DFT results

Task: estimate the r²SCAN result for CsCl-type AlIr.
Answer: density 13.60 g/cm³, cohesive energy 6.39 eV/atom and states at Fermi level 0.184 per eV per atom
In the lab, it shows a density of 13.709 g/cm³ (X-ray).

Q: What does r²SCAN+rVV10 give for pyrite platinum diphosphide?
A: The density is 9.16 g/cm³, the energy above competing phases is -362 meV/atom and the cohesive energy is 5.20 eV/atom.
In experiments on it, the density is 9.01 g/cm³.

Task: estimate the r²SCAN result for hexagonal W17TaZn18N36 (space group P-6m2).
Answer: density 11.67 g/cm³, energy above competing phases 43 meV/atom, cohesive energy 5.19 eV/atom and states at Fermi level 0.04 per eV per atom

Task: estimate the r²SCAN result for NiCr2Se4 (space group Fd-3m).
Answer: density 5.76 g/cm³, energy above competing phases 17 meV/atom, cohesive energy 3.78 eV/atom and states at Fermi level 0.63 per eV per atom